DFT results

With HSEsol, we obtain for Au4 In1 Pd1 [P1̄] a calculated Eg of 0.0 eV.

Calculations on Ag2 Bi1 Ga1 S4 [I4̄] with DFT-PBEsol yield a lowest optical phonon frequency at Γ (imaginary shown as negative) of 21.57 cm^-1, a one-third of the trace of the high-frequency dielectric tensor of 8.528 and an isotropically averaged refractive index n(λ → ∞) of 2.920.